Computed values

DFT-PBEsol predicts that K2CaMgF6 (potassium calcium magnesium fluoride) (space group #225) has a static k value of 12.4.